AgGaGeO4 (space group I-4, #82)
functional: DFT-LDA
remark: doubtful: it includes the strain energy of another functional's geometry
E_form: -1.6 eV per atom